D4-ordered silver antimony ditelluride, (110) face, 12.0 Å film | GGA-PBEsol (remark: doubtful) | vacuum work function: 4.3 eV
Al<sub>2</sub>Nb<sub>3</sub> [P4/mbm], (100) face, 17.4 Å film | LDA | vacuum work function: 4.4 eV